Calculated properties

* Yb₄Sb₂O (space group I4/mmm): r2SCAN+rVV10 modulus of rigidity (G) 40 GPa, Young's modulus 99 GPa